Computed values

Within DFT-r2SCAN, SrRuO3 in Pnma is found to have a ρ of 6.48 g/cm^3, an energy above the convex hull of competing phases of -19 meV per atom, an E_coh of 5.37 eV/atom and a total DOS at the Fermi energy of 0.24 per eV per atom. In the lab, it shows a density of 6.484 g/cm³ (orthorhombic).
Ni3Pt4 in I4/mmm was studied in DFT-r2SCAN, where its ρ equals 16.88 g/cm^3, its energy above the convex hull of competing phases equals 1 meV per atom, its E_coh equals 5.37 eV/atom and its total DOS at the Fermi energy equals 0.85 per eV per atom.
Within DFT-r2SCAN, La2Mg3Ge3 in C2/m is found to have a ρ of 4.88 g/cm^3, an energy above the convex hull of competing phases of 6 meV per atom, an E_coh of 3.78 eV/atom and a total DOS at the Fermi energy of 0.11 per eV per atom.
Y2C3Sb in C2/m was studied in r2SCAN+rVV10, where its ρ equals 5.14 g/cm^3, its energy above the convex hull of competing phases equals 264 meV per atom, its E_coh equals 6.19 eV/atom and its total DOS at the Fermi energy equals 0.21 per eV per atom.
Ho5Cr2O12 in C2 was studied in r2SCAN+U, where its ρ equals 7.90 g/cm^3.
Within DFT-r2SCAN, LiTcN2 in R3m is found to have a ρ of 6.09 g/cm^3 and an E_coh of 4.94 eV/atom.
Ba3MoS6 in Cmc21 was studied in DFT-r2SCAN, where its ρ equals 3.43 g/cm^3, its energy above the convex hull of competing phases equals 159 meV per atom and its E_coh equals 4.55 eV/atom.
Within r2SCAN+U, Ac2NiCrO6 in C2/m is found to have a ρ of 8.95 g/cm^3 and an energy above the convex hull of competing phases of -19 meV per atom.
NaTiHg in Pbcm was studied in DFT-r2SCAN, where its ρ equals 6.69 g/cm^3, its energy above the convex hull of competing phases equals 54 meV per atom, its E_coh equals 2.21 eV/atom and its total DOS at the Fermi energy equals 0.60 per eV per atom.
Within DFT-r2SCAN, U3N5 in Cmcm is found to have a ρ of 9.65 g/cm^3, an energy above the convex hull of competing phases of 109 meV per atom and an E_coh of 6.60 eV/atom.
Mg3Mn2N4 in Pmmn was studied in DFT-HSE06, where its ρ equals 4.22 g/cm^3.
Within DFT-r2SCAN, Co3C2 in P-3m1 is found to have a ρ of 7.56 g/cm^3, an energy above the convex hull of competing phases of 114 meV per atom, an E_coh of 5.77 eV/atom and a total DOS at the Fermi energy of 0.40 per eV per atom.
Within DFT-r2SCAN, V3ZnN in Cmcm is found to have a ρ of 6.56 g/cm^3, an energy above the convex hull of competing phases of 73 meV per atom, an E_coh of 4.70 eV/atom and a total DOS at the Fermi energy of 0.40 per eV per atom.
BaO in P42/mmc was studied in DFT-r2SCAN, where its ρ equals 4.99 g/cm^3, its energy above the convex hull of competing phases equals 340 meV per atom and its E_coh equals 4.86 eV/atom. When BaO (Fm-3m) is measured, the density is 5.992 g/cm³ and the cohesive energy is 5.1 eV per atom (six-coordinate structure).
Within DFT-r2SCAN, KAlBi in Amm2 is found to have a ρ of 4.26 g/cm^3, an energy above the convex hull of competing phases of 128 meV per atom, an E_coh of 2.48 eV/atom and a total DOS at the Fermi energy of 0.09 per eV per atom.
NiSbO(PO4) in P-1 was studied in r2SCAN+U+rVV10, where its ρ equals 5.13 g/cm^3 and its energy above the convex hull of competing phases equals -26 meV per atom.
Within DFT-r2SCAN, tetragonal Nb5Ge3 is found to have a ρ of 8.50 g/cm^3, an energy above the convex hull of competing phases of 13 meV per atom, an E_coh of 6.02 eV/atom and a total DOS at the Fermi energy of 0.45 per eV per atom. Experiment gives it a density of 8.55 g/cm³ (W5Si3 type, X-ray density).
Na2VI4 in I41/amd was studied in r2SCAN+U+rVV10, where its ρ equals 4.23 g/cm^3 and its energy above the convex hull of competing phases equals 59 meV per atom.
Ac2MgIn in Fm-3m was studied in DFT-r2SCAN, where its ρ equals 7.07 g/cm^3, its energy above the convex hull of competing phases equals 32 meV per atom, its E_coh equals 3.14 eV/atom and its total DOS at the Fermi energy equals 0.88 per eV per atom.
Within DFT-r2SCAN, MgAl6Nb6O18 in R-3 is found to have a ρ of 4.92 g/cm^3 and an E_coh of 6.57 eV/atom.
Within r2SCAN+rVV10, SnRu2Se4 in C2/m is found to have a ρ of 7.45 g/cm^3, an energy above the convex hull of competing phases of 217 meV per atom, an E_coh of 4.24 eV/atom and a total DOS at the Fermi energy of 0.22 per eV per atom.
AgZn2InSe4 in I-4 was studied in r2SCAN+rVV10, where its ρ equals 5.60 g/cm^3, its energy above the convex hull of competing phases equals 11 meV per atom and its E_coh equals 3.15 eV/atom.
Cr2Th3N6 in I4/mmm was studied in DFT-r2SCAN, where its ρ equals 10.15 g/cm^3, its E_coh equals 6.35 eV/atom and its total DOS at the Fermi energy equals 0.237 per eV per atom.
Within DFT-r2SCAN, Mg5B2 in P-6m2 is found to have a ρ of 2.03 g/cm^3, an energy above the convex hull of competing phases of 21 meV per atom, an E_coh of 3.05 eV/atom and a total DOS at the Fermi energy of 0.29 per eV per atom.